| Crystal | Case | Theory | Remark | Calculated mean position of the majority-spin W d level in the band gap with respect to the valence band top [eV] | Calculated lower edge of the majority-spin in-gap W d band relative to the VBM [eV] | Calculated highest energy of the majority-spin W d-like gap state above the top of the valence band [eV] | Majority-spin in-gap W d level occupation [%] | Localisation on the W atom of the majority-spin in-gap W d band [%] |
|---|---|---|---|---|---|---|---|---|
| substitutionally W-doped MgZnO2 (Pmc21), W_Mg on 3.12% of the Mg sites, 6.6×10²⁰ cm⁻³ | ordered alloy, periodic array of neutral dopants, at the undoped r2SCAN lattice, site symmetry m, no spin-orbit coupling | TASK on r²SCAN geometries | not checked against measurements; another form is close in energy, and other methods may prefer it | 2.36 | 2.27 | 2.47 | 100 | 68 |